[HSE06 hybrid DFT] substitutional Pt on the S site in freestanding 2H-MoS₂ monolayer (remark: a hybrid suits the metal reservoir poorly; not checked against measurements): formation energy when neutral (from fcc Pt and α-S) = 2.90 eV
[r2SCAN+rVV10] ruthenium adatom on a free-standing trigonal-prismatic (2H) WSe₂ monolayer (remark: the same atoms are lower as another defect; not checked against measurements): formation energy of the neutral defect relative to hcp Ru = 4.49 eV
[rev-vdW-DF2] vacancy of S in free-standing monolayer WS2 (2H) under 2% biaxial compression (remark: not checked against measurements): q = 0 formation energy w.r.t. α-S = 2.57 eV, E_f (q = 0, W-rich) = 1.35 eV, E_f (q = 0, S-rich) = 2.57 eV